{"formula": "ZnAlBTe4", "sg": "I-4", "xc": "DFT-LDA", "calculated lowest direct bandgap [eV]": 1.824}